Q: What does GGA-PBEsol give for Al$_{2}$BiSe in R-3m?
A: The enthalpy of formation is -0.11 eV atom⁻¹.

Task: estimate the vdW-DF3-opt2 result for Pb$_{2}$Zn$_{3}$S$_{3}$Se$_{2}$ in R3m.
Answer: enthalpy of formation -0.57 eV atom⁻¹